With Slack's formula on r2SCAN's elastic constants, we obtain for chalcopyrite CdSiAs2 (I-42d) a phonon thermal conductivity at T = 300 K (Slack model) of 5.3 W m-1 K-1.
Calculations on Zn$_2$GeS$_4$ (I$\bar{4}$2m, no. 121) with Slack's formula on r2SCAN's elastic constants yield a phonon thermal conductivity at T = 300 K (Slack model) of 5.37 W m-1 K-1.